With DFT (PBE), we obtain for Be4NaAs3 (Cmcm, no. 63) a heat of formation of -0.22 eV atom⁻¹.

With DFT (r2SCAN), we obtain for TiCuTlS3 (Pnma, no. 62) a calculated energy gap of 0.84 eV.

With DFT (r2SCAN), we obtain for Y2Ir5P2 (R-3m) a ρ of 13.36 g/cm³, an atomisation energy per atom of 6.48 eV atom⁻¹ and an electronic density of states at the Fermi level N(EF) of 0.406 per eV per atom.

With DFT (r2SCAN), we obtain for LaAu5O8 (I-4) a shear modulus μ of 30 GPa and a Young's modulus of 83 GPa.

With DFT (r2SCAN), we obtain for Cd3Hg4Gd (Im-3m, no. 229) a volume per atom of 23.7 A^3/atom.

Calculations on Nb2TiEuN4 (P-3m1, no. 164) with hybrid DFT (HSE06) yield a calculated energy gap of 0.00 eV.

Calculations on AuCu2CsTe2 (C2/m, no. 12) with r2SCAN+rVV10 yield a ρ of 7.41 g/cm³ and an atomisation energy per atom of 3.38 eV atom⁻¹.

With DFT (r2SCAN), we obtain for Ag2FeCrO4 (P2/m) a ρ of 6.63 g/cm³, an energy relative to competing phases of 18 meV atom⁻¹ and an atomisation energy per atom of 4.55 eV atom⁻¹.